added oxygen atom in amorphous TiB2, one cell, lowest-energy site, 5 × Ti at 1.96, 1.98, 1.99, 2.11, 2.11 Å, zero-point energy not included / r²SCAN (remark: not checked against measurements; the glass itself settled at a site, which makes this unsure; a most stable site has a host atom moved to another place, and a lower one may have been missed; a learned potential made the glass) / solution energy E_sol at the lowest-energy site (per atom, referenced to triplet O2 gas): -4.23 eV
added argon atom in amorphous MoN, in one cell, at the most stable site, with nearby atoms N 2.65, N 2.68, N 2.74, Mo 2.77, Mo 2.84, Mo 2.85, N 2.94, Mo 2.97, N 3.00, Mo 3.23, Mo 3.25, Mo 3.32, Mo 3.33, Mo 3.43, Mo 3.46 Å away, without zero-point energy / RPBE on rescaled r2SCAN geometries (remark: not checked against measurements; the glass itself settled at a site, which makes this unsure; a site's energy may be too low, if the glass itself settled; a most stable site has a host atom moved to another place, and a lower one may have been missed; a learned potential made the glass) / E_sol per atom at the most stable site, Ar gas reference: 3.93 eV
an extra C atom in amorphous Ta4N, in one cell, at the most stable site, with nearby atoms Ta 2.14, Ta 2.16, Ta 2.21, Ta 2.24, Ta 2.27, Ta 2.30 Å away, without zero-point energy / RPBE on rescaled r2SCAN geometries (remark: not checked against measurements; the glass itself settled at a site, which makes this unsure; a learned potential made the glass) / solution energy per atom at the lowest-energy site, referenced to diamond: -1.59 eV
added oxygen atom in amorphous W39Si23N38, mean of the supercells, without zero-point correction / r²SCAN (remark: not checked against measurements; a most stable site has a host atom moved to another place, and a lower one may have been missed; a site's energy may be too low, if the glass itself settled; a cell of the glass isn't fully settled; a learned potential made the glass) / solution energy E_sol at the lowest-energy site (per atom, referenced to triplet O2 gas): -3.89 eV